We ran r2SCAN meta-GGA on Ti$_4$ReN$_5$ (I4/m) (remark: the magnetic order is undecided) and found that its largest atomic moment is 0.10 μB, its magnetisation is 0.02 T, its size of the spin polarisation at Fermi level is 10 % and its lead of parallel spins over the best other order is 0.0 meV per magnetic atom.

We ran r2SCAN meta-GGA on ZrTiGe (P4/nmm) and found that its largest atomic moment is 0.71 μB, its magnetisation is 0.00 T, its size of the spin polarisation at Fermi level is 0.00 % and its lead of parallel spins over the best other order is -6 meV per magnetic atom.

When Cu$_6$PtO$_8$ (Immm) is calculated with r2SCAN meta-GGA, the largest atomic moment is 0.57 μB, the magnetisation is 0.00 T and the size of the spin polarisation at Fermi level is 87 %.

We ran r2SCAN meta-GGA on Ba3Ta2VO9 (P-3m1) and found that its largest atomic moment is 2.00 μB, its magnetisation is 0.00 T and its lead of parallel spins over the best other order is -62 meV per magnetic atom.

We ran r2SCAN meta-GGA on TlV$_5$S$_{10}$ (Cm) (remark: the magnetic order is undecided) and found that its largest atomic moment is 1.35 μB, its magnetisation is 0.19 T and its lead of parallel spins over the best other order is 1 meV per magnetic atom.

We ran r2SCAN meta-GGA on ThMn$_7$Pt$_{23}$Au (Amm2) and found that its largest atomic moment is 4.17 μB, its magnetisation is 0.77 T, its size of the spin polarisation at Fermi level is 11 % and its lead of parallel spins over the best other order is 12 meV per magnetic atom.

When Ni$_3$RhSe$_8$ (R$\bar{3}$) is calculated with r2SCAN meta-GGA (remark: the magnetic order is undecided), the largest atomic moment is 1.14 μB, the magnetisation is 0.05 T, the size of the spin polarisation at Fermi level is 35 % and the lead of parallel spins over the best other order is -82 meV per magnetic atom.

When CrFeSn$_4$ (I422) is calculated with r2SCAN meta-GGA, the largest atomic moment is 3.03 μB, the magnetisation is 0.00 T, the size of the spin polarisation at Fermi level is 0.00 % and the lead of parallel spins over the best other order is -62 meV per magnetic atom.

We ran r2SCAN meta-GGA on CrTi$_2$N$_3$ (Immm) (remark: the magnetic order is undecided) and found that its largest atomic moment is 2.23 μB, its magnetisation is 0.42 T, its size of the spin polarisation at Fermi level is 16 % and its lead of parallel spins over the best other order is 3 meV per magnetic atom.

When Cu$_4$NiAl$_3$S$_8$ (P$\bar{4}$) is calculated with r2SCAN meta-GGA (remark: the magnetic order is undecided), the largest atomic moment is 1.33 μB and the magnetisation is 0.00 T.

When V$_3$Mn$_5$Si$_{16}$ (I4/mmm) is calculated with r2SCAN meta-GGA, the largest atomic moment is 1.30 μB, the magnetisation is 0.00 T, the size of the spin polarisation at Fermi level is 0.00 % and the lead of parallel spins over the best other order is -26 meV per magnetic atom.

When LiY$_7$Ni$_7$TiF$_{40}$ (P1) is calculated with HSE06 hybrid DFT (remark: the magnetic order is undecided), the largest atomic moment is 1.76 μB, the magnetisation is 0.03 T and the lead of parallel spins over the best other order is -6 meV per magnetic atom.

We ran r2SCAN meta-GGA on NaRuO$_3$ (Pn$\bar{3}$) and found that its largest atomic moment is 1.38 μB, its magnetisation is 0.00 T and its lead of parallel spins over the best other order is -159 meV per magnetic atom.

We ran r2SCAN meta-GGA on Mn$_4$Sc$_3$HfTi$_8$O$_{24}$ (R3) (remark: the magnetic order is undecided) and found that its largest atomic moment is 4.09 μB, its magnetisation is 0.40 T, its size of the spin polarisation at Fermi level is 100 % and its lead of parallel spins over the best other order is 1 meV per magnetic atom.

When IrOs2O6 (P42/mnm) is calculated with r2SCAN meta-GGA (remark: the magnetic order is undecided), the largest atomic moment is 0.29 μB, the magnetisation is 0.00 T, the size of the spin polarisation at Fermi level is 0.00 % and the lead of parallel spins over the best other order is -4 meV per magnetic atom.

When Ag$_2$Pd$_2$O$_7$ (Fd$\bar{3}$m) is calculated with r2SCAN meta-GGA, the largest atomic moment is 0.15 μB, the magnetisation is 0.11 T, the size of the spin polarisation at Fermi level is 36 % and the lead of parallel spins over the best other order is 4 meV per magnetic atom.